DFT results

We ran HISS on oxygen interstitial defect in amorphous In-Ga-Zn oxide of metal composition In:Ga:Zn = 3:1:2 (where, in charge state 0, a peroxide bond joins an O lying 1.93 Å from Zn and 2.44 Å from In to an O lying 2.27, 2.31 and 2.32 Å from three In atoms) (remark: a learned potential made the glass; not checked against measurements, and a related check on crystals missed; one site in one model; includes a lasting rearrangement of the glass) and found that its transition level below conduction band (0/-2) is 1.49 eV and its transition level above valence band (0/-2) is 1.69 eV.